{"compound": "near-interfacial As-centered dangling bond (back-bond atoms: 2 Ga) in Al2O3-covered, As-terminated GaAs(001)", "system": "0.7 Å into the GaAs from interface 1, the upper As-terminated (001) face of GaAs against Al2O3, total charge 0, reaction: among the atoms of As• + NH3, a step that breaks As-As, Al-N and N-H and forms As-N, As-H and Al-N", "method": "RPBE", "remark": "one path at one site in one model; not checked against measurements", "EIS relative to neutral DB + NH3(g) [eV]": 0.36, "final-state energy relative to the isolated neutral dangling bond and gas-phase NH3 [eV]": 1.08}
{"compound": "near-interface Ge dangling-bond defect backed by one Ge and two Si at SiO2 on relaxed Si0.25Ge0.75(001)", "system": "1.4 Å into the Si0.25Ge0.75 from interface 1, total charge 0, reaction: Ge• + NH3 → Ge-NH2 + H", "method": "HSE06", "remark": "one path at one site in one model; the bonds that change differ from those named; the released atom ends up bonded, not free; an end point may not be fully relaxed; the path dips below its start; not checked against measurements", "EIS relative to neutral DB + NH3(g) [eV]": 0.38}
{"compound": "Si-centred dangling bond with mixed Si₂Ge back-bonding in HfO2/SiO2/Si0.75Ge0.25(001) strained to Si", "system": "0.4 Å into the Si0.75Ge0.25 from interface 1, the upper (001) face of Si0.75Ge0.25 against SiO2, total charge 0, reaction: Si• + NH3 → Si-NH2 + H", "method": "HSE06", "remark": "one path at one site in one model; the bonds that change differ from those named; the released atom ends up bonded, not free; not checked against measurements", "EIS relative to neutral DB + NH3(g) [eV]": -0.66, "apparent reaction barrier measured from the isolated neutral dangling bond and gaseous NH3 [eV]": 0.90}